Simulation summary

We ran r2SCAN on V$_{4}$CrIr$_{5}$ (P4/mmm) and found that its formation energy is -0.5 eV/atom.

When VRh2Zn (Pmmm) is calculated with r2SCAN, the modulus of rigidity is 78.1 GPa, the tensile modulus is 209 GPa, the Poisson's ratio σ is 0.34, the density ρ is 9.95 g/cm³, the bulk modulus of elasticity is 216 GPa and the universal elastic anisotropy (A$_{U}$) is 1.6.

When NiRh$_{2}$Sn$_{4}$ (R$\bar{3}$m) is calculated with r2SCAN, the average volume per atom is 20 A^3/atom.

When TlYIn$_{2}$Br$_{6}$ (R3) is calculated with r2SCAN+rVV10, the bulk modulus B is 12 GPa.